Computed values

Within r²SCAN+rVV10, SrLuCuTe3 (space group Cmcm, no. 63) is found to have a calculated band gap of 0.83 eV.
The (102) surface of Hf2MnIn (space group P4/mmm) was studied in r2SCAN meta-GGA, where its surface energy equals 1.61 J/m2.